Calculated properties

With RPBE ΔSCF on r2SCAN+rVV10 geometries, we obtain for an O atom (in CO; bonded to C, and to 2 Mo of the surface) of the adsorbed product of the step Ru(dmbd)(CO)3 → Ru(dmbd)(CO)2* + CO* (dmbd = 2,3-dimethylbutadiene) on pristine Mo(110) (adsorbed at a surface density of 0.89 × 10¹⁴ per cm²) (remark: its lab check passed, but had no case like this; the product may have lower forms) a core-level O 1s binding energy (from the Fermi level, calibrated to one measured line) of 531.62 eV. Calculations on the reaction AlBrI$_{2}$(g) + e⁻ → AlI$_{2}$⁺(g) + Br(g) + 2e⁻ with r2SCAN-D4//ωB97X-D3(BJ) (remark: not checked against measurements) yield a thermochemical threshold energy at 0 K of 11.35 eV. Calculations on an ordered monolayer of the carboxylic acid C5H10O2 (R-COOH → RCOO* + ½ H2, R = butyl) on bare Co(0001) (4.76 molecules per nm², 1 per cell) with r2SCAN+rVV10 on rev-vdW-DF2 geometries (remark: this kind of calculation missed its lab check; such changes were mostly too negative) yield a change in work function on coating of -1.66 eV. Calculations on the gas-phase reaction CH2CHCHCCCH2 → CH2CHCCCCH + H2 with r2SCAN+rVV10//PBE0-D3(BJ) (remark: not checked against measurements) yield a reaction enthalpy at 298 K of 162.4 kJ/mol. With r2SCAN + Boltzmann transport with electron-phonon scattering, we obtain for L12 NbZn$_{3}$ (remark: this method missed its lab check on Hall coefficients for a constant mean free path; may not be converged) an ordinary weak-field Hall coefficient at 295 K (negative if electron-like) of 0.165 ×10⁻¹⁰ m³/C and a phonon-limited Hall mobility at 295 K of 1.4 cm²/(V s). Calculations on HF-induced Si–Si bond scission in the silicon model cluster Si(OH)$_{3}$–SiH$_{2}$OH in the aqueous phase (3 added explicit waters, c(etchant) = 1 mol/L, along the associative path) with PBE0-D3(BJ)/SMD//B3LYP-D4 (remark: this method missed its lab check) yield a Gibbs energy barrier at 25 °C (largest rise from the reactants or any minimum reached first) of 80.8 kJ/mol and a log10 of the Eyring rate per bond in s⁻¹ (25 °C, 1 mol/L of etchant) of -1.4. With B2GP-PLYP-D3(BJ)//ωB97X-D3(BJ), we obtain for the gas-phase dissociation SiPh(OMe)3 → SiPh(OMe)2 + OCH3 (remark: not checked against measurements) a bond dissociation energy at 0 K of 5.25 eV. Calculations on missing O atom near the interface of amorphous Al$_{2}$O$_{3}$ with amorphous In$_{3}$GaZn$_{2}$O$_{8}$ (distance to interface 1 = 3.9 Å, in a-In$_{3}$GaZn$_{2}$O$_{8}$, nearest neighbors 1 × Ga, 2 × In, 1 × Zn) with DFT-r2SCAN (remark: one site in one model; one charge is only metastable; the glass itself may hold the carrier; not converged with the cell's size; a charge may be bound only by the small cell; the same calculation in HSE06 missed its lab check) yield a transition level above valence band of amorphous In3GaZn2O8 (+1/0) of 1.32 eV. Calculations on dissociation of adsorbed Al(CH$_{3}$)$_{2}$ClI into Al(CH$_{3}$)$_{2}$I* and Cl* on Al-terminated Al$_{3}$Ta(110) with rev-vdW-DF2 (remark: this method missed its lab check; an earlier saddle may be higher) yield an activation barrier from the adsorbed reactant of 0.52 eV. Calculations on the isolated neutral Li–Br diatomic system (lowest-energy electronic solution found) with scalar-relativistic r2SCAN yield a highest occupied orbital energy (1.4 Å apart) of -6.06 eV, a highest occupied orbital energy (1.5 Å apart) of -6.38 eV, a highest occupied orbital energy (1.6 Å apart) of -6.59 eV and a highest occupied orbital energy (1.8 Å apart) of -6.41 eV. Calculations on H* + NbF$_{2}$* → HF* + NbF* on Si-terminated NbSi$_{2}$(10$\bar{1}$2) with harmonic transition-state theory on r2SCAN+rVV10//rev-vdW-DF2 (remark: the same calculation in rev-vdW-DF2 missed its lab check on barriers; the surface itself rearranges; the saddle is only one stage's, and another may be higher; DFT didn't follow the whole path; the saddle is mainly another motion than the bond's breaking) yield a log10 of the forward rate constant in s⁻¹ (200 °C, per site at unit coverages) of -4.6, a log10 of the forward rate constant in s⁻¹ (300 °C, per site at unit coverages) of -1.4 and a log10 of the forward rate constant in s⁻¹ (400 °C, per site at unit coverages) of 0.8. With PBE0-D3(BJ)/SMD//B3LYP-D4, we obtain for the aqueous Si(SiH$_{3}$)$_{3}$–Cl + F⁻ reaction (Si–Cl scission, cluster model of Si after halogen etching) (6 added explicit waters, c(etchant) = 1 mol/L, along the associative path) (remark: this method missed its lab check; rough, as its top isn't a saddle) a Gibbs energy barrier at 25 °C (largest rise from the reactants or any minimum reached first) of 50.8 kJ/mol and a log10 of the Eyring rate per bond in s⁻¹ (25 °C, 1 mol/L of etchant) of 3.9. With RPBE//rev-vdW-DF2, we obtain for *CH$_{2}$F$_{2}$ → *CHF$_{2}$ + *H over Rh(111) (remark: not checked against measurements) a reaction energy (each species adsorbed separately) of 0.07 eV. With RPBE//r2SCAN+rVV10, we obtain for the removal of one surface atom as CuCl(g) on Cl-adsorbed Cu(110) (θ = 8.4 Cl/nm², initially adsorbate-free surface) (0.72 nm^2 surface supercell) (remark: not checked against measurements; an upper bound) a removal energy (at the easiest site found, with any ligands taken from the surface) of 1.62 eV. With LAK, we obtain for orthorhombic Mo$_{2}$CoB$_{2}$ (Immm) (remark: not checked against measurements) a ballistic conductance per area (across the (111) plane) of 0.747 ×10¹⁵ S/m² and a ballistic conductance per area (mean over all planes) of 0.731 ×10¹⁵ S/m². Calculations on Ru–ligand bond scission in Ru(CH$_{3}$C(CH$_{2}$)C(CH$_{2}$)CH$_{2}$)(CO)$_{3}$* giving Ru(CO)$_{3}$* + CH$_{3}$C(CH$_{2}$)C(CH$_{2}$)CH$_{2}$* over Al-terminated RuAl(100) with harmonic transition-state theory on r2SCAN+rVV10//rev-vdW-DF2 (remark: the same calculation in rev-vdW-DF2 missed its lab check on barriers) yield a log10 of the forward rate constant in s⁻¹ (200 °C) of 12.8, a log10 of the forward rate constant in s⁻¹ (300 °C) of 12.8, a log10 of the forward rate constant in s⁻¹ (400 °C) of 12.8 and a log10 of the backward rate constant in s⁻¹ (300 °C, per site at unit coverages) of 1.4. With PBE0-D3(BJ)/SMD//B3LYP-D4, we obtain for aqueous Si–N bond cleavage in SiF$_{3}$-NHSiH$_{3}$ (Si3N4 cluster model) by H2O with the assistance of NH$_{3}$ (3 added explicit waters, c(etchant) = 1 mol/L, along the associative path) (remark: this method missed its lab check; ωB97M-V's Si-N barriers are far below those from measured etch rates) a Gibbs energy barrier at 25 °C (largest rise from the reactants or any minimum reached first) of 28.3 kJ/mol and a log10 of the Eyring rate per bond in s⁻¹ (25 °C, 1 mol/L of etchant) of 7.8. Calculations on Si on Ga's site next to a vacancy of Zn in InGaZnO4 (P2/m) (Ga and Zn ordered in rows, charge -1, C1 symmetry, local vibrational mode: the 4th highest of 4) with DFT-r2SCAN (remark: its lab check passed, but had no case like this) yield a harmonic wavenumber of 792 cm-1, a harmonic wavenumber (³⁰Si in place of ²⁸Si at the defect's Si) of 784 cm-1 and a harmonic wavenumber (¹⁸O in place of ¹⁶O at an O 1.67 Å from the defect's Si) of 770 cm-1. Calculations on SiFI_ad → SiF_ad + I_ad on δ-Ni$_{2}$Si (100) (Ni-terminated, axes b < a < c) with RPBE//rev-vdW-DF2 (remark: not checked against measurements; an adsorbate has partly split) yield a reaction energy (each species adsorbed separately) of -0.40 eV. With ωB97M-V//ωB97X-D3(BJ), we obtain for the ligand redistribution NbBr$_{5}$(g) + SiH$_{2}$Cl$_{2}$(g) → NbBr$_{4}$Cl(g) + SiH$_{2}$BrCl(g) (remark: not checked against measurements) a reaction enthalpy at 298 K of 3.9 kJ/mol, a Gibbs energy of reaction at 100 °C and 1 bar of -1.2 kJ/mol, a Gibbs energy of reaction at 200 °C and 1 bar of -2.8 kJ/mol, a Gibbs energy of reaction at 300 °C and 1 bar of -4.4 kJ/mol and a Gibbs energy of reaction at 400 °C and 1 bar of -6.0 kJ/mol. With DFT-HSE06, we obtain for W on Mo's site beside a vacancy of Te in free-standing monolayer 2H-MoTe2 (remark: the carrier is lower when delocalised; such values missed their lab check) a transition level above valence band (+1/0) of -0.27 eV, a transition level below conduction band (+1/0) of 1.84 eV and a transition level relative to the vacuum level (+1/0) of -5.48 eV. Calculations on gaseous Mg(SH)2⁺ (doublet, cation of: bis(sulfanyl)magnesium) with ωB97X-D3(BJ) yield a zero-point energy of 0.510 eV, a lowest harmonic wavenumber of 148 cm-1 and a highest harmonic wavenumber of 2730 cm-1. Calculations on the gas-phase reaction TiCl2(NMe2)2 → TiCl2(NMe2) + NMe2 with a collision-limit estimate on PBE0-D3(BJ) (remark: not checked against measurements) yield a log10 of an upper bound on the high-pressure rate constant in s⁻¹ (200 °C) of -13.1, a log10 of an upper bound on the high-pressure rate constant in s⁻¹ (300 °C) of -7.5 and a log10 of an upper bound on the high-pressure rate constant in s⁻¹ (400 °C) of -3.5. With r2SCAN+rVV10, we obtain for the reaction O-H* + WF6 → O-WF5* + HF (first ligand exchange) on hydroxylated monoclinic ZrO2(-111), with 4.5 bridging OH per nm² (slab area 1.33 nm² per cell) a highest occupied level of the slab (before the step, relative to vacuum) of -6.52 eV and a lowest unoccupied level of the slab (before the step, relative to vacuum) of -2.10 eV.